Computed values

At the r²SCAN+rVV10 level, the band of the skeletal bend at O bonded to C and Hf (mixed with the skeletal bend at Hf bonded to five O; rock of CH3 bonded to C; 2 modes per cell) at the reacting site after the step O-H* + Hf(OEt)4 → O-Hf(OEt)3* + EtOH on (101) surface of α-cristobalite SiO2 with 4.9 Q³ silanols/nm² (1.6 nm² cell) (remark: such values missed their lab check in r2SCAN+rVV10; the product may have lower forms) shows a harmonic vibrational frequency of the band's lowest mode of 432 cm^-1, an upper end of the band's harmonic frequency range of 446 cm^-1, a harmonic IR band position for out-of-plane polarization of 432 cm^-1 and an ω_harm (E ∥ surface) of 441 cm^-1.
According to r²SCAN+rVV10, the band of the bend of OH bonded to two Al (mixed with the symmetric Mo-O stretch of O bonded to two Al and Mo; the 3rd highest in wavenumber of 3 such; 2 modes per cell) at the reacting site after the step O-H* + (O)2MoF4* → (O)3MoF3* + HF (earlier: MoF6 binds at O-H and loses F as HF, then the grafted group loses F as HF to another O-H) on OH-terminated α-Al2O3(0001) with 15.3 bridging OH nm⁻² (1.4 nm² cell) (remark: such values missed their lab check in r2SCAN+rVV10; the product may have lower forms) has a harmonic vibrational frequency of the band's lowest mode of 820 cm^-1, an upper end of the band's harmonic frequency range of 843 cm^-1, a harmonic IR band position for out-of-plane polarization of 842 cm^-1 and an ω_harm (E ∥ surface) of 829 cm^-1.
According to r²SCAN+rVV10, the band of the O-C stretch of CH3 bonded to O (mixed with the C-C stretch of CH2 bonded to C and Si; 3 modes per cell) at the reacting site after the step Si-H* + Si(nPr)(OMe)3 → Si-Si(nPr)(OMe)2* + MeOH on hydrogen-terminated silicon (100)-(2×1) with one hydrogen atom at each end of every dimer (1.2 nm² cell) (remark: the product may have lower forms) has a harmonic vibrational frequency of the band's lowest mode of 1077 cm^-1, an upper end of the band's harmonic frequency range of 1104 cm^-1, a harmonic IR band position for out-of-plane polarization of 1078 cm^-1 and an ω_harm (E ∥ surface) of 1087 cm^-1.
According to r²SCAN+rVV10, the band of the C-H stretch of CH3 bonded to N (the 2nd highest in wavenumber of 3 such; 2 modes per cell) at the reacting site after the step Hf(NMe2)4 → Hf(NMe2)3* + NMe2* on p(2×2) asymmetric-dimer phase of bare Ge(100) (1.3 nm² cell) (remark: the product may have lower forms) has a harmonic vibrational frequency of the band's lowest mode of 2891 cm^-1 and an upper end of the band's harmonic frequency range of 2910 cm^-1.
According to r²SCAN+rVV10, the band of the O-H stretch of OH bonded to Ga and In (2 modes per cell) at the reacting site before the step O-H* + O-AlCl2* → (O)2AlCl* + HCl (earlier: AlCl3 monomer binds at O-H and loses Cl as HCl) on amorphous InGaZnO4 surface carrying 6.9 × 10¹⁴ OH/cm² (1.2 nm² cell) (remark: such values missed their lab check in r2SCAN+rVV10; one small patch, and a learned potential made the glass; other bonds also changed, which the equation doesn't show) has a harmonic vibrational frequency of the band's lowest mode of 3749 cm^-1, an upper end of the band's harmonic frequency range of 3773 cm^-1, a harmonic IR band position for out-of-plane polarization of 3765 cm^-1 and an ω_harm (E ∥ surface) of 3753 cm^-1.
At the r²SCAN+rVV10 level, the band of the O-C stretch of CH3 bonded to O (2 modes per cell) at the reacting site after the step N-H* + Si(nPr)(OMe)3 → N-Si(nPr)(OMe)2* + MeOH on β-Si3N4(0001) with 6.0 NH2 and 6.0 NH per nm² (1.5 nm² cell) (remark: such values missed their lab check in r2SCAN+rVV10; the product may have lower forms) shows a harmonic vibrational frequency of the band's lowest mode of 1089 cm^-1 and an upper end of the band's harmonic frequency range of 1096 cm^-1.
According to r²SCAN+rVV10, the band of the Si-O stretch of OH bonded to Si (the lower in wavenumber of 2 such; 11 modes per cell) on 4H-SiC(0001) with one Si–OH bond at every outermost Si atom (1.0 nm² cell) (remark: an idealized termination) has a harmonic vibrational frequency of the band's lowest mode of 839 cm^-1 and an upper end of the band's harmonic frequency range of 868 cm^-1.
At the r²SCAN+rVV10 level, the band of the Sn-O stretch of O bonded to Mo and two Sn (3 modes per cell) at the reacting site after the step MoO2Cl2 → MoO2Cl* + Cl* on bare (110) surface of rutile SnO2 (1.3 nm² cell) (remark: such values missed their lab check in r2SCAN+rVV10; the product may have lower forms; less sure, as it couples to atoms that were held) shows a harmonic vibrational frequency of the band's lowest mode of 454 cm^-1, an upper end of the band's harmonic frequency range of 517 cm^-1, a harmonic IR band position for out-of-plane polarization of 498 cm^-1 and an ω_harm (E ∥ surface) of 484 cm^-1.
At the r²SCAN+rVV10 level, the band of the antisymmetric C-H stretch of CH3 bonded to N (mixed with the symmetric C-H stretch of CH3 bonded to N; the lower in wavenumber of 2 such; 6 modes per cell) at the reacting site after the step Hf(NMe2)4 → Hf(NMe2)3* + NMe2* on pristine Al(111) (1.1 nm² cell) (remark: such values missed their lab check in r2SCAN+rVV10; the product may have lower forms) shows a harmonic vibrational frequency of the band's lowest mode of 2925 cm^-1 and an upper end of the band's harmonic frequency range of 2986 cm^-1.
According to r²SCAN+rVV10, the band of the bend of CH bonded to two C and two W (mixed with the bend of CH bonded to two C and W; the highest in wavenumber of 5 such; 2 modes per cell) at the reacting site after the step RuCp2 → Ru(C5H5)* + C5H5* on pristine W(110) (1.1 nm² cell) (remark: such values missed their lab check in r2SCAN+rVV10; the product may have lower forms) has a harmonic vibrational frequency of the band's lowest mode of 1289 cm^-1 and an upper end of the band's harmonic frequency range of 1313 cm^-1.
At the r²SCAN+rVV10 level, the band of the umbrella of CH3 bonded to Si (3 modes per cell) at the reacting site after the step O-H* + SiMe3(NMe2) → O-SiMe3* + HNMe2 on TiN(111) with one monolayer of O continuing the lattice at the next N sites, every third O carrying H (0.9 nm² cell) (remark: such values missed their lab check in r2SCAN+rVV10; an idealized termination; the product may have lower forms) shows a harmonic vibrational frequency of the band's lowest mode of 1256 cm^-1 and an upper end of the band's harmonic frequency range of 1266 cm^-1.
According to r²SCAN+rVV10, the band of the C-C stretch of CH bonded to two C and Rh (mixed with the bend of CH bonded to two C and Rh; the highest in wavenumber of 3 such; 2 modes per cell) at the reacting site after the step RuCp2 → Ru(C5H5)* + C5H5* on pristine Rh(111) (1.0 nm² cell) (remark: such values missed their lab check in r2SCAN+rVV10; the product may have lower forms) has a harmonic vibrational frequency of the band's lowest mode of 1285 cm^-1 and an upper end of the band's harmonic frequency range of 1315 cm^-1.
At the r²SCAN+rVV10 level, the band of the antisymmetric C-H stretch of CH3 bonded to C (mixed with the symmetric C-H stretch of CH2 bonded to C and Ir; 2 modes per cell) at the reacting site before the step Et* + H* → C2H6 (earlier: C2H6 dissociates at a bond to H) on pristine Ir(111) (1.0 nm² cell) (remark: such values missed their lab check in r2SCAN+rVV10) shows a harmonic vibrational frequency of the band's lowest mode of 3000 cm^-1 and an upper end of the band's harmonic frequency range of 3025 cm^-1.
At the r²SCAN+rVV10 level, the band of the antisymmetric N-C stretch of CH3 bonded to N (3 modes per cell) at the reacting site after the step O-H* + Hf(NMe2)4 → O-Hf(NMe2)3* + HNMe2 on MgO(111) hydroxylated to 13.1 bridging OH per nm² (0.9 nm² cell) (remark: such values missed their lab check in r2SCAN+rVV10; the product may have lower forms) shows a harmonic vibrational frequency of the band's lowest mode of 1156 cm^-1, an upper end of the band's harmonic frequency range of 1169 cm^-1, a harmonic IR band position for out-of-plane polarization of 1157 cm^-1 and an ω_harm (E ∥ surface) of 1164 cm^-1.
At the r²SCAN+rVV10 level, the band of the umbrella of CH3 bonded to Si (3 modes per cell) at the reacting site after the step SiMe3(NMe2) → SiMe3* + NMe2* on clean InAs(110) (1.6 nm² cell) (remark: the product may have lower forms) shows a harmonic vibrational frequency of the band's lowest mode of 1238 cm^-1, an upper end of the band's harmonic frequency range of 1260 cm^-1, a harmonic IR band position for out-of-plane polarization of 1250 cm^-1 and an ω_harm (E ∥ surface) of 1242 cm^-1.